{"formula": "Li4O4V", "sg": "Cmcm", "xc": "PBE+U", "magnetization M [μB/atom]": 0.11}